[vdW-DF-C09] lead silver selenide PbAg2Se2 (P-3m1, No. 164): lowest zone-centre optic mode frequency (negative when imaginary) = 59.68 1/cm
[DFT-PBEsol] Mg3VRh4 intermetallic (P4/mmm, No. 123): lowest zone-centre optic mode frequency (negative when imaginary) = 129.0 1/cm, ρab (phonon-limited, 300 K) = 11.92 μΩ-cm, phonon-limited electrical resistivity ρc at 300 K = 7.360 μΩ-cm, electron-phonon coupling strength λ = 0.150, electron mean free path at 300 K = 18.98 nm
[DFT (r2SCAN)] Ba3Sc2ZrO9 (P-3m1): lowest zone-centre optic mode frequency (negative when imaginary) = 86.54 1/cm
[SevenNet-0 (machine-learned potential)] calcium niobium boride CaNbB4 (P6/mmm, No. 191): lowest zone-centre optic mode frequency (negative when imaginary) = 123.1 1/cm
[DFT-PBEsol] LaPd2Al intermetallic (R-3m, No. 166): lowest zone-centre optic mode frequency (negative when imaginary) = 92.79 1/cm
[DFT (r2SCAN)] CrMoPd8 intermetallic (P4/m, No. 83) (remark: not the ground state): lowest zone-centre optic mode frequency (negative when imaginary) = 104.2 1/cm
[Stillinger-Weber (force field)] Cd3ZnSeTe3 (R3m): lowest zone-centre optic mode frequency (negative when imaginary) = 39.60 1/cm
[DFT-PBEsol] Cu2GaAlSe4 (I-4), +3.6% shear strain between [110] and [001]: lowest zone-centre optic mode frequency (negative when imaginary) = 62.18 1/cm